Computed values

According to r²SCAN, an O atom (bonded to 1 In and 2 Ga; 3.69 Å from the defect) at an O vacancy (charge 0; the missing O was bonded to 1 In, 1 Ga and 1 Zn; nearest metals In at 1.3 Å, Ga at 1.7 Å, Zn at 3.2 Å, In at 3.4 Å and Zn at 3.5 Å) in amorphous In-Ga-Zn-O (In:Ga:Zn = 1:2:1) (remark: such values missed their lab check; a learned potential made the glass; includes a lasting rearrangement of the glass) has a quadrupole coupling C_Q of ¹⁷O of 4.96 MHz and a field-gradient asymmetry η of 0.83. At the r²SCAN level, SiC in F-43m (stretched along [100] with all other stress components relaxed to a constant 8 GPa hydrostatic pressure, stress and strain in excess of their hydrostatic values) shows a strain enthalpy (at 30% tensile strain) of 1031.2 meV/atom, a strain enthalpy (at 32.5% tensile strain) of 1192.3 meV/atom, a strain enthalpy (at 35% tensile strain) of 1356.4 meV/atom, a strain enthalpy (at 37.5% tensile strain) of 1519.1 meV/atom and a strain enthalpy (at 40% tensile strain) of 1675.8 meV/atom. According to r²SCAN, GaP:C (F-43m, N_C = 7.7×10²⁰ cm⁻³, 3.12% of Ga sites) (periodic charge-neutral doping, pristine r2SCAN lattice constants, SOC not included) (remark: not checked against measurements; one dopant per cell can't show mixed charge states) has a number of free carriers per dopant in the host's bands of 0.00. At the DD-r2SCAN level, interstitial Ta in zinc-blende GaAs in F-43m (net spin 2 μB at charge +1 and 1 μB at charge 0) (remark: such values missed their lab check) shows a vertical photoionization energy (electron release from charge 0) of 0.28 eV and a vertical emission energy if radiative (hole capture at charge 0) of 1.07 eV. At the binary-encounter-Bethe (BEB) theory on Hartree-Fock orbitals with an ωB97M-V threshold level, gaseous GeCl2(OH2) (name: aquadichlorogermanium) (remark: this method missed its lab check) shows a peak total electron-impact ionization cross section of 11.8 Å². At the HSE06 level, a Ge dangling bond, two Ge and one Si backbonds, near the SiO2/Si0.25Ge0.75(001) interface with relaxed Si0.25Ge0.75 (0.5 Å into the Si0.25Ge0.75 from interface 2, total charge 0, reaction: Ge-H → bare Ge + H in a nearby bond) (remark: one path at one site in one model; more than one step, with one saddle converged; this method missed its lab check) shows a forward barrier of 2.12 eV and a reverse barrier of 0.72 eV. According to r²SCAN, a Zn atom (bonded to 4 O; 3.52 Å from the defect) at an O vacancy (charge +2; the missing O was bonded to 1 In and 3 Zn; nearest metals Zn at 2.1 Å, Zn at 2.1 Å, In at 2.5 Å, Zn at 2.8 Å and In at 3.3 Å) in non-crystalline In-Zn oxide of metal composition In:Zn = 1:3 (remark: not checked against measurements; a learned potential made the glass; without the cell's charged background, about 0.2 eV higher per unit of positive charge; with the core hole its sign may differ) has an initial-state Zn 1s binding-energy shift (relative to its element's mean in the defect-free film) of -0.32 eV and an initial-state Zn 1s binding-energy shift (relative to the same atom without the defect) of 0.05 eV. According to r2SCAN+rVV10, the reaction Ga-O + NH3 → Ga-NH2 + H-O of one molecule with one Ga-O bond in a-InGaZnO4 (molecule-free reference, representative r(Ga–O) = 1.84 Å, attacked Ga bonded to 4 O, leaving O to 2 Ga and 1 Zn at 115° and 122° to the bond) (remark: a learned potential made the glass) has a Bader charge of the attacked Ga of 1.90 e and a Bader charge of the leaving O of -1.29 e. At the HSE06-D3(BJ)//r2SCAN+rVV10 level, the reaction O-SiMe3* + WF6 → O-WF5* + SiMe3F (inhibitor's displacement; following O-H* + SiMe3(NMe2) → O-SiMe3* + HNMe2; the grafted Si is bonded to one O of the surface) on hydroxylated α-Al2O3(0001), with 15.3 bridging OH per nm² (1.37 nm² cell) (remark: not checked against measurements; other bonds change too) shows a reaction energy (from the separated reactants to the separated products) of -1.14 eV. According to r²SCAN, a vacancy on the Al sublattice in zinc-blende AlAs (M_tot = 1 μ_B at q = -2, M_tot = 0 μ_B at q = -3) (remark: the carrier changes its orbital on the way; such barriers missed their lab check, and real ones can be far lower) has a classical capture barrier from the configuration-coordinate curves (electron capture at charge -2) of 0.08 eV. At the r2SCAN+rVV10//rev-vdW-DF2 level, the reaction MoCl5* + SiH3* → MoCl4* + SiH3Cl* on Mo/Si-terminated tetragonal MoSi2(110) (remark: the same calculation in rev-vdW-DF2 missed its lab check) shows an activation barrier from the separately adsorbed reactants of 0.57 eV. According to r2SCAN+rVV10, the reaction Si-N + CH3OH → Si-OCH3 + H-N of one molecule with one Si-N bond in SiOCN glass (H atomic fraction 11%, model stoichiometry Si40O40N18C10H14) (for one 1.74 Å bond between the attacked Si (bound to 1 O, 3 N) and the leaving N (bound to 3 Si, at 110° and 115° to the bond), selected for a low-energy transition state) (remark: the glass is a bond-switching model) has a zero-point correction to the energy of the molecule beside the bond before it reacts (relative to the free gas and the empty glass) of 0.05 eV. According to HSE06, Ni incorporated on the Al sublattice in Al4Sb3As in P-43m (alloy with ordered site occupancies) (remark: a charge may not be stable; this method missed its lab check) has a lowest stable charge of -2 e. At the r²SCAN level, grain boundary diffusion of P in bcc Mo along the Σ5(310)[001] symmetric tilt boundary (remark: this method missed its lab check) shows a segregation energy from its most stable site in bulk Mo (negative if bound) of -1.61 eV. At the HSE06 level, O vacancy with added N near the amorphous HfO2/amorphous SiO2 interface (a-SiO2 side of interface 1, d = 1.5 Å) (remark: one site in one model; not checked against measurements) shows a binding energy (positive if bound) relative to a free N atom (charge +1 before and after) of 4.54 eV, a binding energy (positive if bound) relative to a free N atom (charge 0 before and after) of 5.41 eV, a binding energy (positive if bound) relative to a free N atom (Fermi level at the VBM of amorphous HfO2) of 0.65 eV, a binding energy (positive if bound) relative to a free N atom (Fermi level at mid-gap of amorphous HfO2) of 5.30 eV and a binding energy (positive if bound) relative to a free N atom (Fermi level at the CBM of amorphous HfO2) of 9.37 eV. At the r²SCAN level, As incorporated on the O sublattice in rutile SnO2 (q = +3, off-site relaxation to a geometry resembling As_i + neighboring vacancy) shows a distance from As to O (the 2 nearest O among the neighbors of As and of its starting site) of 1.84 Å, a stretching force constant between As and O (the 2 nearest O among the neighbors of As and of its starting site) of 13.1 eV/Å², a distance from As to Sn (the nearest Sn among the neighbors of As and of its starting site) of 2.47 Å, a stretching force constant between As and Sn (the nearest Sn among the neighbors of As and of its starting site) of 14.5 eV/Å², a distance from As to O (the 3rd nearest O among the neighbors of As and of its starting site) of 2.57 Å and a stretching force constant between As and O (the 3rd nearest O among the neighbors of As and of its starting site) of -0.9 eV/Å². According to CCSD(T)//ωB97X-D3(BJ), the gas-phase proton-transfer reaction RuClF4 + HCl → RuCl2F3 + HF (remark: the same calculation in ωB97M-V missed its lab check on activation energies; its basis overbinds saddles with such heavy atoms, so the barrier is probably too low) has an activation enthalpy at 298 K (from separated reactants, quartet path) of -31.4 kJ/mol. According to HSE06, Te on O's site in β-Ga2O3 in C2/m (charge +1, spin 1/2, on the O site with 3 Ga at a mean 1.91 Å, about Cs symmetry) (remark: this charge is never the stable one) has a net spin on all the Ga atoms of 0.07 electrons, a net spin on all the O atoms of 0.37 electrons and a net spin on all the Te atoms of 0.56 electrons. At the PBEsol at r2SCAN's lattice level, N on P's site next to S on P's site in zinc-blende InP in F-43m (charge +1, Cs symmetry) shows a mean distance from N to 4 In neighbours (for the defect's N, 64-site cell, one k-point) of 2.255 Å. At the r²SCAN level, an O atom (bonded to 1 Ga and 3 Zn; 3.33 Å from the defect) at interstitial H (charge +1; as a hydroxyl; nearest metals Zn at 2.2 Å, Zn at 2.4 Å, Ga at 2.4 Å, In at 2.7 Å and Zn at 2.8 Å) in amorphous In-Ga-Zn-O (In:Ga:Zn = 1:3:6) (remark: not checked against measurements; a learned potential made the glass; without the cell's charged background, about 0.2 eV higher per unit of positive charge; with the core hole its sign may differ) shows an initial-state O 1s binding-energy shift (relative to its element's mean in the defect-free film) of 0.29 eV and an initial-state O 1s binding-energy shift (relative to the same atom without the defect) of 0.01 eV. According to LAK on r2SCAN geometries, an In atom (bonded to 5 O at 2.05 to 2.24 Å) in amorphous In-Ga-Zn-O (In:Ga:Zn = 4:1:1) (pristine, quenched model 7) (remark: such values missed their lab check, which had only other elements; a learned potential made the glass) has a quadrupole coupling C_Q of ¹¹⁵In of 109 MHz. According to r²SCAN, an extra Ni atom in amorphous GeSe (charge +3, mean over cells' lowest sites) (remark: a learned potential made the glass; charge or spin leaves the guest in some cells) has a Bader charge of Ni of 0.15 e and a net spin moment of 1 μB. According to r2SCAN-D4//ωB97X-D3(BJ), the prereaction complex for the ligand exchange TaHF4(g) + AlH3(g) → TaH2F3(g) + AlH2F(g) (spin singlet) (remark: not checked against measurements) has an enthalpy at 298 K relative to the separated reactants of -116.9 kJ/mol. At the binary-encounter-Bethe (BEB) theory on Hartree-Fock orbitals with an ωB97M-V threshold level, gaseous PtMe3(NH2) (name: amidotrimethylplatinum) (remark: not checked against measurements) shows an electron-impact ionization rate coefficient (Maxwellian electrons, kT = 2 eV) of 5.3e-16 m³/s, an electron-impact ionization rate coefficient (Maxwellian electrons, kT = 3 eV) of 3.8e-15 m³/s, an electron-impact ionization rate coefficient (Maxwellian electrons, kT = 5 eV) of 2.4e-14 m³/s and an electron-impact ionization rate coefficient (Maxwellian electrons, kT = 10 eV) of 1.2e-13 m³/s. According to r2SCAN+rVV10, the etch step SOCl2(g) → Cl (on 1 Ge) + SOCl (on 1 Ge and 1 O) (SOCl2 breaking its S-Cl bond) on bare (110)-oriented rutile GeO2 surface (in-plane cell area of 1.07 nm²) (remark: sensitive to the slab's thickness; so low a frequency is only rough) has a lower bound on the transition state's imaginary frequency of 71 cm-1. At the B2GP-PLYP-D3(BJ)//ωB97X-D3(BJ) level, the gas-phase dissociation ScCl2(OSiMe3) → ScCl2 + OSiMe3 (remark: not checked against measurements) shows a bond dissociation energy at 0 K of 6.11 eV. At the HSE06 level, nitrogen on the oxygen site near the interface of a-HfO2 on a-In3GaZn2O8 (0.5 Å deep in the a-HfO2 layer measured from interface 1, bonded to 2 Hf, 1 In and 1 Zn) (remark: one site in one model; a metastable level; includes a wider rearrangement of the stack; not converged with the cell's size; this method missed its lab check; includes rebonding) shows a vertical level above valence band of amorphous In3GaZn2O8 (charge +3 to +4) of -0.28 eV, a relaxation energy after the vertical transition (charge +3 to +4) of 2.45 eV and a mass-weighted displacement ΔQ between the charge states (+4/+3) of 29.4 amu^½ Å. At the HSE06 on r2SCAN geometries level, an In atom (bonded to 6 O; 3.35 Å from the defect) at an O vacancy holding two H (charge 0; as two H on metals; the missing O was bonded to 3 In; nearest metals In at 2.0 Å, In at 2.3 Å, In at 2.5 Å, Zn at 2.9 Å and In at 3.4 Å) in non-crystalline In-Zn oxide of metal composition In:Zn = 5:1 (remark: such values missed their lab check, which had only other elements; a learned potential made the glass) shows a quadrupole coupling C_Q of ¹¹⁵In of -169 MHz. At the PW6B95-D3(BJ)//ωB97X-D3(BJ) level, the gas-phase reaction MoCp2 + B(OH)(OSiH3)2 → MoH(OB(OSiH3)2)Cp2 (second reactant: a molecular model of boron's hydroxyl; surface modeled: silica) (remark: not checked against measurements) shows a reaction enthalpy at 298 K of -111.2 kJ/mol. At the HSE06 level, Sb incorporated on the Al sublattice in Ga7AlAs8 in F-43m (alloy with ordered site occupancies) shows an emission width at 300 K (hole capture at charge +1) of 0.26 eV. At the r²SCAN level, a threefold-coordinated C atom (Si_3≡C•) near the interface of SiO2 on polar 4H-SiC faces (0.8 Å into the 4H-SiC from interface 2, the C face, (000-1), of 4H-SiC against SiO2, total charge +1, reaction: among the atoms of C-H + H on an anion, a step that breaks O-H and forms C-H) (remark: one path at one site in one model; a more direct path may be much lower; the reactants have a lower arrangement; the same calculation in HSE06 missed its lab check) shows a forward barrier of 1.41 eV. At the PBEsol on r2SCAN geometries level, Co incorporated on the B sublattice in HfB2 in P6/mmm (Δμ_i ≤ 0 and vacancy E_f ≥ 0 as the only bounds on the rich limits, no limits from other compounds) (remark: not checked against measurements; may not be converged with the cell's size) shows a solution energy (Hf-rich, Co from bulk Co) of 1.12 eV and a solution energy (B-rich, Co from bulk Co) of 2.74 eV.